Simulation summary

When the (100) surface plane of CsAgCl2 in P4/nmm (9.9 Å film) is calculated with HSEsol, the calculated direct band gap is 4.010 eV.
When ScZr2Rh4Zn in R-3m is calculated with r²SCAN, the ΔE_f is -0.90 eV/atom.
We ran r²SCAN on N_{O} (5-fold site) in Na2AuCoO4 in Amm2 (1 in 16) (remark: not the ground state) and found that its net spin magnetisation per cell is 9 μ_B and its largest on-site spin moment is 1.920 μ_B.
We ran PBEsol on Mg4PtPdGe2 in P-6m2 and found that its bulk elastic modulus is 90 GPa.